DFT results

compound  symmetry  system  theory  remark  result
hexagonal La2O3  P-3m1  C on La's site, net spin 1 μB at charge -2 and 2 μB at charge -3, in a metastable form at charge -2  r2SCAN + one-dimensional multiphonon theory with HSE06 coupling  one charge is never the lowest (negative U); the same atoms are lower as another defect; the carrier changes its orbital on the way; such values missed their lab check badly, and real capture can be far faster  direct non-radiative multiphonon capture cross-section for electrons at room temperature, defect initially in charge state -2 1e-17 cm²
4H-silicon carbide  -  defect pair of interstitial hydrogen and interstitial oxygen (H_i–O_i), net spin 1 μB at charge 0 and 0 μB at charge -1, in a metastable form at charge 0  DD-r2SCAN + one-dimensional multiphonon theory with HSE06 coupling  one charge is never the lowest (negative U); from an extrapolated curve; other routes probably dominate; such values missed their lab check badly, and real capture can be far faster  direct multiphonon-emission cross section for valence-band hole capture at room temperature, q = -1 5.6e-15 cm²
rutile tin dioxide  P42/mnm  substitutional cobalt impurity at the tin site (CoSn), net spin 3 μB at charge 0 and 4 μB at charge -1, in a metastable form at charge 0  HSE06 + one-dimensional multiphonon theory  a lower electronic state was found; other routes probably dominate; such values missed their lab check badly, and real capture can be far faster  direct non-radiative multiphonon capture cross-section for electrons at room temperature, defect initially in charge state 0 1.3e-22 cm²; direct non-radiative multiphonon capture cross-section for electrons at 150 K, defect initially in charge state 0 6.1e-23 cm²; direct non-radiative multiphonon capture cross-section for electrons at 450 K, defect initially in charge state 0 2.9e-22 cm²; Cn (300 K, direct multiphonon capture, defect charge q = 0 before capture) 3.2e-15 cm³/s; thermal activation energy of σn near 300 K, electron capture at q = 0 0.05 eV
aluminum nitride (AlN)  -  aluminum antisite on the nitrogen site (AlN), net spin 1 μB at charge +3 and 0 μB at charge +2, in a metastable form at charge +2  HSE06 + one-dimensional multiphonon theory  one charge is never the lowest (negative U); other routes probably dominate; such values missed their lab check badly, and real capture can be far faster  direct non-radiative multiphonon capture cross-section for electrons at room temperature, defect initially in charge state +3 2.2e-24 cm²; direct non-radiative multiphonon capture cross-section for electrons at 450 K, defect initially in charge state +3 1.5e-23 cm²; Cn (300 K, direct multiphonon capture, defect charge q = +3 before capture) 4.6e-17 cm³/s; thermal activation energy of σn near 300 K, electron capture at q = +3 0.09 eV
zinc oxide (ZnO)  -  interstitial oxygen (O_i), net spin 1 μB at charge +1 and 0 μB at charge 0  HSE06 + one-dimensional multiphonon theory  other routes probably dominate; such values missed their lab check badly, and real capture can be far faster  direct non-radiative multiphonon capture cross-section for electrons at room temperature, defect initially in charge state +1 3.4e-18 cm²; direct non-radiative multiphonon capture cross-section for electrons at 150 K, defect initially in charge state +1 3.2e-18 cm²; direct non-radiative multiphonon capture cross-section for electrons at 450 K, defect initially in charge state +1 3.4e-18 cm²; Cn (300 K, direct multiphonon capture, defect charge q = +1 before capture) 8e-11 cm³/s; thermal activation energy of σn near 300 K, electron capture at q = +1 0.00 eV
gallium nitride (GaN)  -  defect pair of a substitutional sulfur impurity at the nitrogen site and a missing gallium atom (SN–VGa), net spin 1 μB at charge -1 and 0 μB at charge -2  DD-r2SCAN + one-dimensional multiphonon theory with HSE06 coupling  from an extrapolated curve; other routes probably dominate; such values missed their lab check badly, and real capture can be far faster  direct multiphonon-emission cross section for valence-band hole capture at room temperature, q = -2 1.9e-21 cm²
gallium phosphide (GaP)  -  substitutional platinum impurity at the gallium site (PtGa), net spin 2 μB at charge +1 and 3 μB at charge 0  HISS + one-dimensional multiphonon theory with HSE06 coupling  the spin is unsure; from an extrapolated curve; such values missed their lab check badly, and real capture can be far faster  direct multiphonon-emission cross section for valence-band hole capture at room temperature, q = 0 7.7e-15 cm²
sapphire (alumina)  -  defect pair of a substitutional carbon impurity at the oxygen site and interstitial hydrogen (C_O–H_i), net spin 0 μB at charge +1 and 1 μB at charge 0  HISS + one-dimensional multiphonon theory with HSE06 coupling  a lower electronic state was found; one vibration describes it poorly; from an extrapolated curve; other routes probably dominate; depends on where the coupling is taken; such values missed their lab check badly, and real capture can be far faster  direct non-radiative multiphonon capture cross-section for electrons at room temperature, defect initially in charge state +1 8.8e-18 cm²
silicon (Si)  -  defect pair of aluminum on a lattice site and indium on a lattice site (AlSi–InSi), net spin 0 μB at charge 0 and 1 μB at charge -1  HSE06 + one-dimensional multiphonon theory  from an extrapolated curve; such values missed their lab check badly, and real capture can be far faster  direct non-radiative multiphonon capture cross-section for electrons at room temperature, defect initially in charge state 0 3.8e-17 cm²; direct non-radiative multiphonon capture cross-section for electrons at 150 K, defect initially in charge state 0 1.9e-17 cm²; direct non-radiative multiphonon capture cross-section for electrons at 450 K, defect initially in charge state 0 4.8e-17 cm²; Cn (300 K, direct multiphonon capture, defect charge q = 0 before capture) 8e-10 cm³/s; thermal activation energy of σn near 300 K, electron capture at q = 0 0.02 eV
rutile titanium dioxide  P42/mnm  substitutional technetium impurity at the titanium site (TcTi), net spin 2 μB at charge +1 and 3 μB at charge 0  DD-r2SCAN + one-dimensional multiphonon theory with HSE06 coupling  depends on the cell's size; the host also self-traps holes; from an extrapolated curve; depends on where the coupling is taken; such values missed their lab check badly, and real capture can be far faster  direct multiphonon-emission cross section for valence-band hole capture at room temperature, q = 0 1.4e-19 cm²
cubic boron arsenide  -  substitutional manganese impurity at the boron site (MnB), net spin 3 μB at charge +1 and 4 μB at charge 0  HISS + one-dimensional multiphonon theory with HSE06 coupling  may be a broken-symmetry spin state; the carrier changes its orbital on the way; such values missed their lab check badly, and real capture can be far faster  direct multiphonon-emission cross section for valence-band hole capture at room temperature, q = 0 3.2e-14 cm²
beta-gallium oxide  C2/m  defect pair of interstitial hydrogen and interstitial oxygen (H_i–O_i), net spin 1 μB at charge 0 and 0 μB at charge -1, in a metastable form at charge -1  r2SCAN + one-dimensional multiphonon theory with HSE06 coupling  one charge is never the lowest (negative U); the carrier changes its orbital on the way; depends on where the coupling is taken; such values missed their lab check badly, and real capture can be far faster  direct non-radiative multiphonon capture cross-section for electrons at room temperature, defect initially in charge state 0 5.9e-17 cm²
zinc-blende GaAs  F-43m  N on As's site next to a vacancy of As, net spin 1 μB at charge 0 and 0 μB at charge -1, in a metastable form at charge 0  DD-r2SCAN + one-dimensional multiphonon theory with HSE06 coupling  one charge is never the lowest (negative U); one vibration describes it poorly; from an extrapolated curve; near or past the s-wave limit, so it only shows fast capture; such values missed their lab check badly, and real capture can be far faster  direct multiphonon-emission cross section for valence-band hole capture at room temperature, q = -1 3.5e-14 cm²
tetragonal strontium titanate  -  substitutional silver impurity at the titanium site (AgTi), net spin 1 μB at charge -2 and 0 μB at charge -3  HISS + one-dimensional multiphonon theory with HSE06 coupling  depends on the cell's size; may include a distortion of the host itself; such values missed their lab check badly, and real capture can be far faster  direct non-radiative multiphonon capture cross-section for electrons at room temperature, defect initially in charge state -2 8.1e-16 cm²
cubic yttrium oxide  Ia-3  substitutional silicon impurity at the yttrium site (SiY), on the Y site with 6 O neighbours at a mean 2.28 Å, net spin 1 μB at charge +2 and 0 μB at charge +1  DD-r2SCAN + one-dimensional multiphonon theory with HSE06 coupling  the host also self-traps holes; from an extrapolated curve; such values missed their lab check badly, and real capture can be far faster  direct multiphonon-emission cross section for valence-band hole capture at room temperature, q = +1 4.5e-19 cm²
HfO2  Pca21  Sc on Hf's site, net spin 2 μB at charge +1 and 1 μB at charge 0  HISS + one-dimensional multiphonon theory with HSE06 coupling  the same atoms are lower as another defect; near or past the s-wave limit, so it only shows fast capture; such values missed their lab check badly, and real capture can be far faster  direct multiphonon-emission cross section for valence-band hole capture at room temperature, q = 0 2.3e-14 cm²